Computed values

| crystal | symmetry | method | computed minimum direct energy gap [eV] |
|---|---|---|---|
| Cd2Zn2S3Te | P3m1 | DFT-HSE06 | 0.403 |